First-principles data

At the r²SCAN level, ZrTiSnO6 [P4_2nm] shows a Zr 4d orbital occupancy per atom of 1.7, a zirconium 4d band centre (filled states only, valence band top at zero) of -3.44 eV, a Ti 3d orbital occupancy per atom of 1.9, a titanium 3d band centre (filled states only, valence band top at zero) of -3.40 eV, a Sn 5s orbital occupancy per atom of 0.6 and a tin 5s band centre (filled states only, valence band top at zero) of -6.71 eV.
At the r2SCAN+rVV10 level, C13H13BrN2O3 [P-1] shows a formation energy per atom of -0.19 eV/atom.
According to r²SCAN, YPdPt [Cmcm] has an interband part of Im ε(ω) at a photon energy of 0.5 eV of 38, an interband part of Im ε(ω) at a photon energy of 0.75 eV of 43, an interband part of Im ε(ω) at a photon energy of 1 eV of 29, an interband part of Im ε(ω) at a photon energy of 1.25 eV of 24, an interband part of Im ε(ω) at a photon energy of 1.5 eV of 22 and an interband part of Im ε(ω) at a photon energy of 2 eV of 15.
According to r²SCAN, tetragonal rutile tin dioxide has a Sn 5s orbital occupancy per atom of 0.6, a tin 5s band centre (filled states only, valence band top at zero) of -6.66 eV, a Sn 5p orbital occupancy per atom of 0.9, a tin 5p band centre (filled states only, valence band top at zero) of -3.89 eV, an O 2p orbital occupancy per atom of 5.0 and an oxygen 2p band centre (filled states only, valence band top at zero) of -2.45 eV.
According to r²SCAN, Sr2Pd4Ga3Sn [P-4m2] has a B0 of 85 GPa.
At the r²SCAN level, V2MnNi9 [P4/mmm] shows a mean atoms-in-molecules (AIM) basin volume for V of 9.0 Å³, a mean atoms-in-molecules (AIM) basin volume for Mn of 10.2 Å³ and a mean atoms-in-molecules (AIM) basin volume for Ni of 11.5 Å³.
According to r²SCAN, V4Rh4Pt5 [I4/m] has a mean atoms-in-molecules (AIM) basin volume for V of 9.2 Å³, a mean atoms-in-molecules (AIM) basin volume for Rh of 15.6 Å³ and a mean atoms-in-molecules (AIM) basin volume for Pt of 17.0 Å³.
According to r2SCAN+U, RbMgMoF6 [Imma] has an average molybdenum spin moment with its induced spin polarisation included of 3 μ_B.